Computed values

formula  case  theory  remark  volume of migration, defined as +∂Em/∂p [Å³]  strain derivative of the migration barrier for biaxial strain in the (001) plane (tensile positive) [meV/%]  lower limit over orientations of the slope of hopping barrier versus tensile strain, uniaxial loading along [110] [meV/%]  upper limit over orientations of the slope of hopping barrier versus tensile strain, uniaxial loading along [110] [meV/%]
alpha-CaF2  diffusion of interstitial Sn, path: the lowest for long-range travel, charge +2  HSE06  depends on the cell's size; a rival form or path lies close; not checked against measurements  7.5  -58  -68  32